cubic RuSi (Pm-3m, No. 221), (110)[001] shear at a constant hydrostatic pressure of 4 GPa, other stress components relaxed, stress and strain relative to the hydrostatic state by r2SCAN meta-GGA -> τ_true at shear strain γ = 1.4% 1.17 GPa, τ_true at shear strain γ = 3.5% 3.15 GPa, τ_true at shear strain γ = 7% 6.89 GPa, τ_true at shear strain γ = 10.5% 10.6 GPa
cubic KTaO3 (Pm-3m, No. 221), cubic perovskite phase, pure shear stress on the (110) plane in the [1-10] direction by RPBE (remark: past the first instability in r2SCAN) -> τ_true at shear strain γ = 1.4% 2.19 GPa, τ_true at shear strain γ = 3.5% 5.42 GPa, τ_true at shear strain γ = 7% 10.5 GPa, τ_true at shear strain γ = 10.5% 15.1 GPa, τ_true at shear strain γ = 14% 18.9 GPa, τ_true at shear strain γ = 17.5% 21.8 GPa
cubic Ag (Fm-3m, No. 225), under (110)[001] shear, all other stress components relaxed by RPBE (remark: past the first instability in r2SCAN) -> τ_true at shear strain γ = 17.5% 5.07 GPa, τ_true at shear strain γ = 21% 5.53 GPa, τ_true at shear strain γ = 24.5% 5.65 GPa, τ_true at shear strain γ = 28% 5.47 GPa
Ti2N (P42/mnm), anti-rutile-type structure, in shear on (010) along [001], other stresses relaxed by r2SCAN meta-GGA -> τ_true at shear strain γ = 1.4% 2.14 GPa, τ_true at shear strain γ = 3.5% 5.34 GPa, τ_true at shear strain γ = 7% 10.5 GPa, τ_true at shear strain γ = 10.5% 15.2 GPa, τ_true at shear strain γ = 14% 19.4 GPa, τ_true at shear strain γ = 17.5% 21.9 GPa
hexagonal CdS (P63mc, No. 186), hexagonal wurtzite, shear plane (10-10), shear direction [-12-10], cell otherwise free to deform by RPBE -> τ_true at shear strain γ = 21% 2.79 GPa, τ_true at shear strain γ = 24.5% 2.99 GPa, τ_true at shear strain γ = 28% 3.10 GPa, τ_true at shear strain γ = 29.8% 3.11 GPa, τ_true at shear strain γ = 31.5% 3.10 GPa, τ_true at shear strain γ = 35% 2.96 GPa
cubic Mo3Si (Pm-3n, No. 223), Cr3Si-type, (011)[100] shear, other stress components relaxed by r2SCAN meta-GGA -> τ_true at shear strain γ = 1.4% 1.67 GPa, τ_true at shear strain γ = 3.5% 4.18 GPa, τ_true at shear strain γ = 7% 8.29 GPa, τ_true at shear strain γ = 10.5% 12.2 GPa, τ_true at shear strain γ = 14% 15.8 GPa, τ_true at shear strain γ = 17.5% 18.9 GPa
InP (F-43m, No. 216), ordered alloy with As substituting for 1 of 8 P atoms, F-43m In8P7As cell, zero net charge, (111)[11-2] shear deformation with all other strains free to relax by r2SCAN meta-GGA -> τ_true at shear strain γ = 21% 3.65 GPa, τ_true at shear strain γ = 24.5% 3.96 GPa, τ_true at shear strain γ = 28% 4.21 GPa, τ_true at shear strain γ = 31.5% 4.41 GPa, τ_true at shear strain γ = 35% 4.54 GPa, τ_true at shear strain γ = 38.5% 4.57 GPa
cubic Fe (Im-3m, No. 229), under (123)[11-1] shear, all other stress components relaxed by DFT (PBEsol) (remark: functionals differ widely for this metal) -> τ_true at shear strain γ = 19.5% 11.7 GPa, τ_true at shear strain γ = 21% 11.6 GPa, τ_true at shear strain γ = 21.9% 11.5 GPa, τ_true at shear strain γ = 22.8% 11.1 GPa, τ_true at shear strain γ = 24.5% 9.67 GPa
cubic GaAs (F-43m, No. 216), under (111)[1-10] shear, all other stress components relaxed by RPBE -> τ_true at shear strain γ = 1.4% 0.46 GPa, τ_true at shear strain γ = 3.5% 1.14 GPa, τ_true at shear strain γ = 7% 2.24 GPa, τ_true at shear strain γ = 10.5% 3.24 GPa, τ_true at shear strain γ = 14% 4.13 GPa, τ_true at shear strain γ = 17.5% 4.86 GPa
orthorhombic ZrO2 (Pca21, No. 29), polar orthorhombic, axes b < c < a, shear on the (110) plane along [001], other stress components relaxed by DFT (PBEsol) -> τ_true at shear strain γ = 1.4% 1.17 GPa, τ_true at shear strain γ = 3.5% 2.88 GPa, τ_true at shear strain γ = 5.2% 4.21 GPa, τ_true at shear strain γ = 6.1% 4.82 GPa, τ_true at shear strain γ = 7% 5.38 GPa, τ_true at shear strain γ = 8.8% 6.07 GPa
orthorhombic NiGe (Pnma, No. 62), MnP structure with b < a < c, sheared on the (101) plane in the [010] direction, remaining stresses relaxed to zero by RPBE -> τ_true at shear strain γ = 14% 6.36 GPa
CuI (F-43m), in shear on (111) along [11-2], other stresses relaxed by DFT (PBEsol) -> τ_true at shear strain γ = 21% 1.81 GPa, τ_true at shear strain γ = 24.5% 1.97 GPa, τ_true at shear strain γ = 28% 2.08 GPa, τ_true at shear strain γ = 31.5% 2.18 GPa, τ_true at shear strain γ = 35% 2.25 GPa, τ_true at shear strain γ = 38.5% 2.31 GPa
tetragonal ZrAl3 (I4/mmm, No. 139), DO₂₃, (001) plane sheared in [110], with full relaxation of the other stresses by RPBE -> τ_true at shear strain γ = 1.4% 1.12 GPa, τ_true at shear strain γ = 3.5% 2.78 GPa, τ_true at shear strain γ = 7% 5.42 GPa, τ_true at shear strain γ = 10.5% 7.74 GPa, τ_true at shear strain γ = 14% 9.70 GPa, τ_true at shear strain γ = 17.5% 11.1 GPa
hexagonal TiSi2 (P6222, No. 180), C40 phase, pure shear stress on the (11-21) plane in the [-12-1-3] direction by RPBE -> τ_true at shear strain γ = 1.4% 1.53 GPa, τ_true at shear strain γ = 3.5% 3.78 GPa, τ_true at shear strain γ = 7% 7.25 GPa, τ_true at shear strain γ = 10.5% 9.96 GPa, τ_true at shear strain γ = 14% 11.7 GPa, τ_true at shear strain γ = 17.5% 12.6 GPa
cubic Al3Sc (Pm-3m, No. 221), L1₂, (001) plane, [100] shear direction, other stresses zero by DFT (PBEsol) (remark: past the first instability in r2SCAN) -> τ_true at shear strain γ = 24.5% 10.2 GPa, τ_true at shear strain γ = 28% 10.6 GPa, τ_true at shear strain γ = 28.9% 10.6 GPa
tetragonal SiO2 (P41212, No. 92), α-cristobalite, shear on (010) along [100], other stresses relaxed by RPBE (remark: past the peak, where the crystal may have given way; past the first instability in r2SCAN) -> τ_true at shear strain γ = 57.8% 12.2 GPa
BP (F-43m), in shear on (111) along [11-2], other stresses relaxed by r2SCAN meta-GGA -> τ_true at shear strain γ = 42% 29.4 GPa, τ_true at shear strain γ = 45.5% 29.2 GPa, τ_true at shear strain γ = 46.4% 28.3 GPa, τ_true at shear strain γ = 47.2% 25.8 GPa
orthorhombic Rh2Si (Pnma, No. 62), Co2Si structure with b < a < c, sheared on the (010) plane in the [100] direction, remaining stresses relaxed to zero by RPBE -> τ_true at shear strain γ = 15.8% 11.9 GPa, τ_true at shear strain γ = 17.5% 11.4 GPa
NiAl3 (Pnma), cementite-type structure, axes c < a < b, in shear on (010) along [100], other stresses relaxed by RPBE -> τ_true at shear strain γ = 1.4% 0.89 GPa, τ_true at shear strain γ = 3.5% 2.21 GPa, τ_true at shear strain γ = 7% 4.41 GPa, τ_true at shear strain γ = 10.5% 6.53 GPa, τ_true at shear strain γ = 14% 8.05 GPa, τ_true at shear strain γ = 17.5% 8.95 GPa
cubic NaCl (Fm-3m, No. 225), under (111)[11-2] shear, all other stress components relaxed by RPBE -> τ_true at shear strain γ = 21% 2.37 GPa, τ_true at shear strain γ = 24.5% 2.60 GPa, τ_true at shear strain γ = 25.4% 2.65 GPa
CoAl (Pm-3m), under a constant hydrostatic pressure of 8 GPa, in shear on (110) along [001], other stresses relaxed, stress and strain counted from the hydrostatic state by RPBE -> τ_true at shear strain γ = 21% 22.5 GPa, τ_true at shear strain γ = 24.5% 23.5 GPa, τ_true at shear strain γ = 28% 23.6 GPa, τ_true at shear strain γ = 31.5% 23.2 GPa, τ_true at shear strain γ = 35% 22.2 GPa
NbAl3 (I4/mmm), D022 structure, in shear on (001) along [010], other stresses relaxed by r2SCAN meta-GGA -> τ_true at shear strain γ = 21% 18.8 GPa
cubic RhSi (P213, No. 198), B20 structure, (001)[100] slip system sheared, remaining stresses relaxed by r2SCAN meta-GGA -> τ_true at shear strain γ = 17.5% 12.7 GPa, τ_true at shear strain γ = 18.4% 12.5 GPa, τ_true at shear strain γ = 19.2% 12.0 GPa, τ_true at shear strain γ = 21% 4.63 GPa
cubic BAs (F-43m, No. 216), (111)[11-2] shear at a constant hydrostatic pressure of 4 GPa, other stress components relaxed, stress and strain relative to the hydrostatic state by r2SCAN meta-GGA -> τ_true at shear strain γ = 1.4% 1.75 GPa, τ_true at shear strain γ = 3.5% 4.25 GPa, τ_true at shear strain γ = 7% 8.08 GPa, τ_true at shear strain γ = 10.5% 11.4 GPa, τ_true at shear strain γ = 14% 14.1 GPa, τ_true at shear strain γ = 17.5% 16.0 GPa
tetragonal TiO2 (I41/amd, No. 141), anatase, [010] shear on (001) under otherwise stress-free conditions by DFT (PBEsol) (remark: past the first instability in r2SCAN) -> τ_true at shear strain γ = 21% 6.03 GPa, τ_true at shear strain γ = 24.5% 6.62 GPa, τ_true at shear strain γ = 25.5% 6.68 GPa, τ_true at shear strain γ = 28% 6.44 GPa
Si (Fd-3m, No. 227), ordered alloy with Ti substituting for 1 of 16 Si atoms, F-43m Si15Ti cell, zero net charge, (111)[11-2] shear deformation with all other strains free to relax by DFT (PBEsol) (remark: the structure may change to another form before the highest stress) -> τ_true at shear strain γ = 19.2% 4.10 GPa, τ_true at shear strain γ = 22.8% 4.20 GPa, τ_true at shear strain γ = 26.2% 4.32 GPa, τ_true at shear strain γ = 29.8% 4.28 GPa
cubic GaSb (F-43m, No. 216), (111)[11-2] shear at a constant hydrostatic pressure of 4 GPa, other stress components relaxed, stress and strain relative to the hydrostatic state by RPBE -> τ_true at shear strain γ = 21% 3.03 GPa, τ_true at shear strain γ = 24.5% 3.01 GPa, τ_true at shear strain γ = 28% 2.92 GPa